adsorbate-free W(110), surface W atom (bonded to 10 W, and to Si of the adsorbate; level with the adsorbate-free surface's top heavy atom) beside the adsorbed product of the step SiCl4 → SiCl3* + Cl*, surface concentration Γ = 0.88 nm⁻²
functional: r²SCAN on r²SCAN+rVV10 geometries
remark: the product may have lower forms
Q_Bader of W (ground state): -0.01 e
q_Bader(W) with the core hole (hole charge included): -0.67 e

TaC (Fm-3m), Br migration by the interstitial mechanism, at rest Br takes a site of C and pushes that atom out
functional: PBEsol on rescaled r²SCAN geometries
remark: not checked against measurements; the small cell strains the interstitial, raising its energy; the small cell strains the saddle, raising its energy; a lower path may have been missed
activation barrier for 3D migration neglecting zero-point vibrational energy: 4.37 eV
migration energy Em for three-dimensional diffusion including r2SCAN ZPE: 4.37 eV

amorphous In-Ga-Zn oxide (In:Ga:Zn = 3:1:1), O atom (bonded to 1 In, 1 Ga and 1 Zn; 3.45 Å from the defect) at interstitial H (charge -1; as H on metal; nearest metals Zn at 1.6 Å, In at 2.0 Å, In at 2.7 Å, Ga at 3.1 Å and In at 3.4 Å)
functional: r2SCAN meta-GGA
remark: not checked against measurements; a learned potential made the glass; usually not the lowest form at this charge; without the cell's charged background, about 0.2 eV higher per unit of positive charge; with the core hole its sign may differ
O 1s XPS binding energy shift (initial-state approximation) referenced to the mean of all O sites in the defect-free film: -0.20 eV
O 1s binding energy shift in the initial-state approximation, relative to the same atom without the defect: -0.03 eV

the reaction HCOOH* → HCO* + OH* on Mo(110) precovered with 1.7 C6H6 per nm², 1.75 nm² cell
functional: harmonic transition-state theory on r²SCAN+rVV10//rev-vdW-DF2
remark: the same calculation in rev-vdW-DF2 missed its lab check on clean surfaces' barriers
log₁₀ of the forward rate constant kf (s⁻¹) at 200 °C: 11.9
log₁₀ of the forward rate constant kf (s⁻¹) at 300 °C: 12.2
log₁₀ of the forward rate constant kf (s⁻¹) at 400 °C: 12.4
300 °C reverse rate constant per site at unit coverages, log10(k/s⁻¹): -2.3